Calculated properties

[HSE06 on r²SCAN geometries] amorphous In-Ga-Zn-O (In:Ga:Zn = 5:1:6), H atom (neighbours Zn at 1.60 Å (which has 3 O), Zn at 1.69 Å (4 O); nearest O at 2.27 and 2.57 Å) at an O vacancy holding one H (charge 0; as H on metal; the missing O was bonded to 2 In and 2 Zn; nearest metals In at 1.8 Å, In at 2.0 Å, In at 2.5 Å, Zn at 2.5 Å and Zn at 2.8 Å) (remark: a learned potential made the glass; it may ionize in a larger cell; this form is never the stable one in HSE06): integrated s spin density within the atom's PAW sphere = 0.015 electrons
[HSE06 on r²SCAN geometries] amorphous In-Zn oxide (In:Zn = 1:3), O atom (neighbours Zn at 1.93 Å (which has 4 O), Zn at 1.96 Å (3 O), Zn at 1.98 Å (4 O), In at 2.18 Å (5 O); 2.78 Å from the defect) at interstitial H (charge 0; as H on metal; nearest metals Zn at 1.6 Å, Zn at 1.7 Å, Zn at 2.8 Å, In at 2.9 Å and Zn at 3.4 Å) (remark: a learned potential made the glass; the structure isn't a minimum in HSE06; this form is never the stable one in HSE06): integrated s spin density within the atom's PAW sphere = 0.003 electrons, p-electron spin moment of the atom within its PAW sphere = 0.107 electrons
[LAK on r²SCAN geometries] amorphous InGaZnO₄ quenched at 270 K/ps, In atom (neighbours O at 2.13, 2.14, 2.14, 2.15, 2.39 and 2.57 Å; nearest metal Ga at 3.00 Å; 4.71 Å from the defect) at an O vacancy (charge +1; the missing O was bonded to 1 Ga and 2 Zn; nearest metals Ga at 1.6 Å, Zn at 2.0 Å, Zn at 2.4 Å, Ga at 2.7 Å and Ga at 2.7 Å) (remark: a learned potential made the glass; this form is never the stable one in HSE06): integrated s spin density within the atom's PAW sphere = 0.002 electrons, p-electron spin moment of the atom within its PAW sphere = 0.001 electrons, local d spin magnetization in the PAW sphere = 0.000 electrons
[LAK on r²SCAN geometries] amorphous In-Ga-Zn oxide (In:Ga:Zn = 2:1:3), Ga atom (neighbours O at 1.84, 1.86 and 1.86 Å; nearest metal Zn at 3.02 Å; 1.82 Å from the defect) with the most spin in its sphere at an O vacancy (charge +1; the missing O was bonded to 1 In, 1 Ga and 2 Zn; nearest metals Ga at 1.8 Å, Zn at 2.2 Å, Zn at 2.3 Å, In at 2.5 Å and Zn at 3.5 Å) (remark: a learned potential made the glass; this form is never the stable one in HSE06): integrated s spin density within the atom's PAW sphere = 0.077 electrons, p-electron spin moment of the atom within its PAW sphere = 0.094 electrons, local d spin magnetization in the PAW sphere = 0.005 electrons
[HSE06 on r²SCAN geometries] a-InGaO (In:Ga = 1:5), Ga atom (neighbours O at 1.83, 1.87, 1.87 and 1.88 Å; nearest metal Ga at 3.01 Å; 4.72 Å from the defect) at an O vacancy (charge +1; the missing O was bonded to 1 In and 2 Ga; nearest metals In at 2.0 Å, Ga at 2.0 Å, Ga at 3.1 Å, Ga at 3.1 Å and Ga at 3.5 Å) (remark: a learned potential made the glass; this form is never the stable one in HSE06): integrated s spin density within the atom's PAW sphere = 0.007 electrons, p-electron spin moment of the atom within its PAW sphere = 0.006 electrons, local d spin magnetization in the PAW sphere = 0.001 electrons
[HSE06 on r²SCAN geometries] a-InGaO (In:Ga = 1:1), In atom (neighbours O at 2.11, 2.12, 2.14, 2.15 and 2.28 Å; nearest metal Ga at 3.15 Å; 4.41 Å from the defect) at an O vacancy (charge +1; the missing O was bonded to 1 In and 2 Ga; nearest metals Ga at 1.9 Å, Ga at 2.0 Å, In at 2.5 Å, In at 2.9 Å and Ga at 3.2 Å) (remark: a learned potential made the glass; it may ionize in a larger cell; this form is never the stable one in HSE06): integrated s spin density within the atom's PAW sphere = 0.005 electrons, p-electron spin moment of the atom within its PAW sphere = 0.002 electrons, local d spin magnetization in the PAW sphere = 0.001 electrons
[DFT (r2SCAN)] amorphous In-Ga-Zn oxide (In:Ga:Zn = 1:2:1), O atom (neighbours Ga at 1.80 Å (which has 3 O), Zn at 1.94 Å (4 O), In at 2.17 Å (6 O); 2.84 Å from the defect) at an O vacancy (charge +1; the missing O was bonded to 3 Ga; nearest metals Ga at 1.8 Å, Ga at 1.8 Å, Ga at 2.4 Å, Ga at 3.3 Å and Zn at 3.4 Å) (remark: a learned potential made the glass; this form is never the stable one in HSE06): integrated s spin density within the atom's PAW sphere = 0.005 electrons, p-electron spin moment of the atom within its PAW sphere = 0.068 electrons
[LAK on r²SCAN geometries] amorphous In-Ga-Zn-O (In:Ga:Zn = 3:1:1), O atom (neighbours Zn at 2.01 Å (which has 4 O), In at 2.15 Å (5 O), Zn at 2.22 Å (4 O), In at 2.22 Å (4 O); 3.47 Å from the defect) at an O vacancy (charge +1; the missing O was bonded to 4 In; nearest metals In at 2.1 Å, In at 2.2 Å, In at 2.5 Å, In at 2.6 Å and In at 3.6 Å) (remark: a learned potential made the glass; the structure isn't a minimum in HSE06; this form is never the stable one in HSE06): integrated s spin density within the atom's PAW sphere = 0.009 electrons, p-electron spin moment of the atom within its PAW sphere = 0.095 electrons
[LAK on r²SCAN geometries] a-GaZnO (Ga:Zn = 5:1), H atom (neighbours Ga at 1.75 Å (which has 4 O), Ga at 2.03 Å (3 O), Ga at 2.19 Å (3 O); nearest O at 2.33 and 2.64 Å) at an O vacancy holding one H (charge 0; as H on metal; the missing O was bonded to 3 Ga; nearest metals Ga at 1.3 Å, Ga at 1.7 Å, Ga at 2.8 Å, Ga at 3.3 Å and Ga at 3.5 Å) (remark: a learned potential made the glass; this form is never the stable one in HSE06): integrated s spin density within the atom's PAW sphere = 0.038 electrons
[LAK on r²SCAN geometries] amorphous In-Ga-Zn-O (In:Ga:Zn = 1:4:1), In atom (neighbours O at 2.07, 2.12, 2.14, 2.14 and 2.14 Å; nearest metal Ga at 3.29 Å; 4.64 Å from the defect) at an O vacancy (charge +1; the missing O was bonded to 3 Ga; nearest metals Ga at 1.6 Å, Ga at 1.8 Å, Ga at 2.4 Å, Ga at 3.6 Å and Ga at 3.7 Å) (remark: a learned potential made the glass; this form is never the stable one in HSE06): integrated s spin density within the atom's PAW sphere = 0.002 electrons, p-electron spin moment of the atom within its PAW sphere = 0.002 electrons, local d spin magnetization in the PAW sphere = 0.001 electrons
[LAK on r²SCAN geometries] amorphous In-Ga-Zn-O (In:Ga:Zn = 1:1:4), Zn atom (neighbours O at 1.91, 1.98 and 2.01 Å; nearest metal Zn at 2.84 Å; 1.88 Å from the defect) at an O vacancy (charge +1; the missing O was bonded to 1 Ga and 2 Zn; nearest metals Ga at 1.7 Å, Zn at 1.9 Å, Zn at 2.8 Å, Ga at 3.3 Å and Zn at 3.4 Å) (remark: a learned potential made the glass; this form is never the stable one in HSE06): integrated s spin density within the atom's PAW sphere = 0.034 electrons, p-electron spin moment of the atom within its PAW sphere = 0.044 electrons, local d spin magnetization in the PAW sphere = 0.007 electrons
[HSE06 on r²SCAN geometries] a-GaZnO (Ga:Zn = 1:2), Ga atom (neighbours O at 1.83, 1.85, 1.87 and 1.87 Å; nearest metal Zn at 2.82 Å; 4.46 Å from the defect) at an O vacancy (charge +1; the missing O was bonded to 1 Ga and 3 Zn; nearest metals Ga at 1.6 Å, Zn at 2.0 Å, Zn at 2.2 Å, Zn at 2.3 Å and Zn at 3.2 Å) (remark: a learned potential made the glass; this form is never the stable one in HSE06): integrated s spin density within the atom's PAW sphere = 0.004 electrons, p-electron spin moment of the atom within its PAW sphere = 0.004 electrons, local d spin magnetization in the PAW sphere = 0.001 electrons
[DFT (r2SCAN)] amorphous In-Ga oxide (In:Ga = 2:1), O atom (neighbours In at 2.12 Å (which has 5 O), In at 2.19 Å (5 O), In at 2.27 Å (5 O), In at 2.45 Å (6 O); 3.26 Å from the defect) at an O vacancy (charge +1; the missing O was bonded to 4 In; nearest metals In at 2.1 Å, In at 2.2 Å, In at 2.3 Å, In at 2.7 Å and Ga at 3.6 Å) (remark: a learned potential made the glass; this form is never the stable one in HSE06): integrated s spin density within the atom's PAW sphere = 0.006 electrons, p-electron spin moment of the atom within its PAW sphere = 0.071 electrons
[DFT (r2SCAN)] a-Ga₂O₃, Ga atom (neighbours O at 1.86, 1.86, 1.88 and 1.92 Å; nearest metal Ga at 2.81 Å; 2.28 Å from the defect) at an O vacancy (charge +1; the missing O was bonded to 3 Ga; nearest metals Ga at 1.9 Å, Ga at 2.3 Å, Ga at 2.9 Å, Ga at 3.2 Å and Ga at 3.5 Å) (remark: a learned potential made the glass; this form is never the stable one in HSE06): integrated s spin density within the atom's PAW sphere = 0.001 electrons, p-electron spin moment of the atom within its PAW sphere = 0.001 electrons, local d spin magnetization in the PAW sphere = 0.003 electrons
[HSE06 on r²SCAN geometries] amorphous In-Ga-Zn-O (In:Ga:Zn = 2:1:2), O atom (neighbours In at 2.08 Å (which has 5 O), In at 2.09 Å (5 O), In at 2.18 Å (6 O); 2.96 Å from the defect) at an O vacancy (charge +1; the missing O was bonded to 3 In and 1 Ga; nearest metals Ga at 1.8 Å, In at 2.4 Å, In at 2.4 Å, In at 2.5 Å and Ga at 3.6 Å) (remark: a learned potential made the glass; this form is never the stable one in HSE06): integrated s spin density within the atom's PAW sphere = 0.005 electrons, p-electron spin moment of the atom within its PAW sphere = 0.039 electrons
[DFT (r2SCAN)] a-GaZnO (Ga:Zn = 1:1), H atom (neighbours Ga at 1.57 Å (which has 3 O); nearest O at 2.78 and 2.79 Å) at an O vacancy holding one H (charge 0; as H on metal; the missing O was bonded to 1 Ga and 3 Zn; nearest metals Ga at 1.9 Å, Zn at 2.4 Å, Zn at 2.6 Å, Ga at 2.8 Å and Zn at 2.9 Å) (remark: a learned potential made the glass; this form is never the stable one in HSE06): integrated s spin density within the atom's PAW sphere = 0.003 electrons